DFT results

Ir [Fm-3m], atomic N adsorbate on the (111)-oriented surface, non-reconstructed (332) vicinal, 12.5 Å terraces separated by close-packed type-B steps with triangular microfacets, N at the step in 2-fold coordination with edge Ir, N–N spacing 8.1 Å along the step by PBEsol (remark: converged only to about 0.04 eV) -> change in the work function from the clean surface's 0.22 eV
Cu [Fm-3m], solute Co on the (100) surface, unreconstructed, with the step along [011], on the vicinal (9 -1 1) surface with terraces 11.4 Å wide, one Co per 7.6 Å of step, with Co attached to the step as an adatom by PBEsol (remark: converged only to about 0.04 eV) -> change in the work function from the clean surface's -0.09 eV